Calculated properties

[r2SCAN] BaGe3NaNdO9 [P2_12_12_1]: electron band mass = 0.45 m_e
[r2SCAN] Al3AuCa2 [P6_3/mmc]: electronic density of states N(E_F) with SO coupling = 0.29 per eV per atom